low-density amorphous InGaZnO4 (5.24 g/cm³), Zn atom (bonded to 4 O at 1.87 to 2.10 Å), pristine, quenched model 7 by HSE06 on r²SCAN geometries (remark: such values missed their lab check; a learned potential made the glass) -> C_Q (e²qQ/h) of ⁶⁷Zn -31.5 MHz